Calculated properties

N dangling bond (back-bonded to two Si) near the nitrided SiO2/Si(001) interface, 1.9 Å into the amorphous SiO2 from interface 2, total charge 0, reaction: N-H + H′2 → N-H′ + HH′ / r²SCAN + harmonic transition-state theory (remark: one path at one site in one model; only H's modes are counted; no tunnelling; the same calculation in HSE06 missed its lab check) / kH/kD for the forward reaction at 125 °C: 2.7 / kH/kD for the forward reaction at 400 °C: 2.4 / reverse-rate isotope ratio, H over D, at T = 125 °C: 2.7 / reverse-rate isotope ratio, H over D, at T = 400 °C: 2.4